- iron monosilicide (No. 191): HSE06 (remark: doubtful) near-E_F spin polarization 23.24 %
- full-Heusler Co₂FeSi: r²SCAN (remark: doubtful) near-E_F spin polarization 58.03 %
- TiPdIn (Cmcm): r²SCAN near-E_F spin polarization -16.05 %, orientationally averaged unscreened plasma frequency 3.213 eV, orientation-averaged ρλ product 17.69 10⁻¹⁶ Ω m²
- Cr₆PdPtN₂ (No. 225), under +4.5% shear between [001] and [110]: GGA-PBEsol (remark: doubtful) near-E_F spin polarization 5.28 %, shear stress 6.100 GPa
- Ni₇Ag (No. 225), keeping the Pd₇Ag lattice: r²SCAN-L near-E_F spin polarization -81.49 %, largest local magnetic moment (spin contribution) 0.855 Bohr magnetons
- Ru₂Co₃Ag (No. 123): vdW-DF2 near-E_F spin polarization -17.18 %, largest local magnetic moment (spin contribution) 1.305 Bohr magnetons
- manganese diantimonide (No. 140): LDA (VWN) (remark: doubtful) near-E_F spin polarization 9.46 %
- BaIr (No. 166), pressure: 8 GPa: HSE06 (remark: doubtful) near-E_F spin polarization -27.59 %